Calculated properties

| Compound | Space group | System | Method | Remark | Result |
|---|---|---|---|---|---|
| bixbyite In2O3 | Ia-3 | cobalt substituting for indium, on the In site with 6 O neighbours at a mean 2.18 Å, net spin 4 μB at charge 0 and 3 μB at charge -1 | HISS + one-dimensional multiphonon theory with HSE06 coupling | the carrier changes its orbital on the way; a real capture probably passes through an excited state; the host also self-traps holes; from an extrapolated curve; other routes probably dominate; such values missed their lab check badly, and real capture can be far faster | direct multiphonon hole capture cross-section at 300 K, charge state -1 4.3e-16 cm² |
| wurtzite AlN | P63mc | vanadium substituting for aluminum, net spin 0 μB at charge +2 and 1 μB at charge +1 | HISS + one-dimensional multiphonon theory with HSE06 coupling | other routes probably dominate; such values missed their lab check badly, and real capture can be far faster | direct multiphonon hole capture cross-section at 300 K, charge state +1 5.8e-23 cm² |
| 4H-SiC | P63mc | S on C's site next to a vacancy of Si, on the hexagonal site of C and the quasi-cubic site of Si, net spin 2 μB at charge 0 and 1 μB at charge -1 | HISS + one-dimensional multiphonon theory with HSE06 coupling | the spin is unsure; from an extrapolated curve; other routes probably dominate; such values missed their lab check badly, and real capture can be far faster | direct multiphonon hole capture cross-section at 300 K, charge state -1 7.6e-23 cm² |
| zinc-blende Si0.5Ge0.5 | - | vacancy–carbon defect pair (Va(Ge)–C(Si)), an ordered alloy, net spin 1 μB at charge -1 and 0 μB at charge -2 | HISS + one-dimensional multiphonon theory with HSE06 coupling | the same atoms are lower as another defect; such values missed their lab check badly, and real capture can be far faster | σ_n(T = 300 K) for direct multiphonon capture of an electron at a defect of charge -1 4.7e-16 cm² |
| beta-Si3N4 | - | vacancy–titanium defect pair (Va(N)–Ti(Si)), on the N site with 3 Si neighbours at a mean 1.73 Å, net spin 1 μB at charge 0 and 0 μB at charge -1 | HSE06 + one-dimensional multiphonon theory | other routes probably dominate; such values missed their lab check badly, and real capture can be far faster | σ_n(T = 300 K) for direct multiphonon capture of an electron at a defect of charge 0 6.2e-24 cm²; σ_n(T = 150 K) for direct multiphonon capture of an electron at a defect of charge 0 1.6e-24 cm²; σ_n(T = 450 K) for direct multiphonon capture of an electron at a defect of charge 0 3.7e-23 cm²; electron capture coefficient C_n at 300 K by direct multiphonon capture, initial charge state 0 8.6e-17 cm³/s; thermal activation energy of σ_n near 300 K, electron capture at q = 0 0.09 eV |
| beta-Ga2O3 | C2/m | S on O's site next to a vacancy of O, on the O site with 3 Ga neighbours at a mean 1.91 Å and the O site with 3 Ga neighbours at a mean 1.87 Å, net spin 1 μB at charge +1 and 0 μB at charge 0, in a metastable form at charge +1 | HISS + one-dimensional multiphonon theory with HSE06 coupling | one charge is never the lowest (negative U); the host also self-traps holes; from an extrapolated curve; depends on where the coupling is taken; such values missed their lab check badly, and real capture can be far faster | direct multiphonon hole capture cross-section at 300 K, charge state 0 3.8e-20 cm² |
| diamond cubic Si | - | antimony–platinum defect pair (Sb(Si)–Pt(Si)), net spin 0 μB at charge +1 and 1 μB at charge 0 | DD-r2SCAN + one-dimensional multiphonon theory with HSE06 coupling | from an extrapolated curve; other routes probably dominate; such values missed their lab check badly, and real capture can be far faster | σ_n(T = 300 K) for direct multiphonon capture of an electron at a defect of charge +1 7.4e-21 cm²; direct multiphonon hole capture cross-section at 300 K, charge state 0 6.8e-18 cm² |
| cubic GaP | - | rhenium substituting for gallium, net spin 1 μB at charge +1 and 0 μB at charge 0 | HISS + one-dimensional multiphonon theory with HSE06 coupling | from an extrapolated curve; other routes probably dominate; such values missed their lab check badly, and real capture can be far faster | direct multiphonon hole capture cross-section at 300 K, charge state 0 4e-22 cm² |
| InGaZnO4 | P2/m | nitrogen–lithium defect pair (N(O)–Li(Zn)), with its cations ordered, on the O site with 2 Ga + 2 Zn neighbours at a mean 2.03 Å, net spin 2 μB at charge +2 and 1 μB at charge +1, in a metastable form at charge +1 | DD-r2SCAN + one-dimensional multiphonon theory with HSE06 coupling | one charge is never the lowest (negative U); one vibration describes it poorly; near or past the s-wave limit, so it only shows fast capture; depends on where the coupling is taken; such values missed their lab check badly, and real capture can be far faster | σ_n(T = 300 K) for direct multiphonon capture of an electron at a defect of charge +2 1.4e-13 cm² |
| monoclinic HfO2 | - | nitrogen–nitrogen defect pair (N(O)–N(O)), on the O site with 3 Hf neighbours at a mean 2.08 Å and the O site with 3 Hf neighbours at a mean 2.08 Å, net spin 1 μB at charge +3 and 2 μB at charge +2, in a metastable form at charge +3 | r2SCAN + one-dimensional multiphonon theory with HSE06 coupling | it has rearranged away from the named sites; the spin is unsure; the host also self-traps holes; from an extrapolated curve; the repulsion is overstated; such values missed their lab check badly, and real capture can be far faster | direct multiphonon hole capture cross-section at 300 K, charge state +2 1e-19 cm² |
| ordered Hf0.5Zr0.5O2 | Pc | hydrogen–vacancy defect pair (H(i)–Va(O)), on the O site with 2 Hf + 1 Zr neighbours at a mean 2.11 Å, net spin 1 μB at charge +2 and 0 μB at charge +1, in a metastable form at charge +1 | HSE06 + one-dimensional multiphonon theory | one charge is never the lowest (negative U); the pair isn't bound at some charges; other routes probably dominate; near or past the s-wave limit, so it only shows fast capture; such values missed their lab check badly, and real capture can be far faster | σ_n(T = 300 K) for direct multiphonon capture of an electron at a defect of charge +2 8.9e-15 cm²; σ_n(T = 150 K) for direct multiphonon capture of an electron at a defect of charge +2 8.5e-15 cm²; σ_n(T = 450 K) for direct multiphonon capture of an electron at a defect of charge +2 1.1e-14 cm²; electron capture coefficient C_n at 300 K by direct multiphonon capture, initial charge state +2 7.7e-08 cm³/s; thermal activation energy of σ_n near 300 K, electron capture at q = +2 0.01 eV |
| anatase TiO2 | I41/amd | bismuth substituting for titanium, net spin 1 μB at charge 0 and 0 μB at charge -1 | DD-r2SCAN + one-dimensional multiphonon theory with HSE06 coupling | one charge is never the lowest (negative U); the host also self-traps holes; other routes probably dominate; such values missed their lab check badly, and real capture can be far faster | direct multiphonon hole capture cross-section at 300 K, charge state -1 2.1e-23 cm² |
| wurtzite GaN | - | vacancy–oxygen defect pair (Va(N)–O(N)), net spin 1 μB at charge +1 and 0 μB at charge 0 | HISS + one-dimensional multiphonon theory with HSE06 coupling | such values missed their lab check badly, and real capture can be far faster | σ_n(T = 300 K) for direct multiphonon capture of an electron at a defect of charge +1 1.7e-14 cm² |
| rutile GeO2 | P42/mnm | Co on Ge's site, net spin 0 μB at charge -1 and 1 μB at charge -2, in a metastable form at charge -2 | DD-r2SCAN + one-dimensional multiphonon theory with HSE06 coupling | a lower electronic state was found; a real capture probably passes through an excited state; such values missed their lab check badly, and real capture can be far faster | σ_n(T = 300 K) for direct multiphonon capture of an electron at a defect of charge -1 1e-16 cm² |